formula, case, theory, remark, result
reaction MoH2Cp2* → MoHCp2* + H* on Mo(110) precovered with 4.6 H per nm², 1.75 nm² cell, harmonic transition-state theory on rev-vdW-DF2, "this method missed its lab check on clean surfaces' barriers; may be too fast, as any rise to the separated fragments isn't counted", decadic logarithm of the forward rate coefficient in s⁻¹ at 200 °C 10.7; decadic logarithm of the forward rate coefficient in s⁻¹ at 300 °C 11.2; decadic logarithm of the forward rate coefficient in s⁻¹ at 400 °C 11.5; decadic logarithm of the reactive sticking coefficient at 300 °C in the absence of blocking by the layer 0.0
reaction Ru(acac)3* → Ru(CH3C(O)CHC(CH2)O)(acac)2* + H* on Ru(0001) precovered with 5.0 H per nm², "1.59 nm² cell, acac: acetylacetonate", harmonic transition-state theory on optB88-vdW//rev-vdW-DF2, "the same calculation in rev-vdW-DF2 missed its lab check on clean surfaces' barriers; the search may have missed a lower arrangement of the layer; may be too fast, as any rise to the separated fragments isn't counted", decadic logarithm of the forward rate coefficient in s⁻¹ at 200 °C 11.2; decadic logarithm of the forward rate coefficient in s⁻¹ at 300 °C 11.4; decadic logarithm of the forward rate coefficient in s⁻¹ at 400 °C 11.5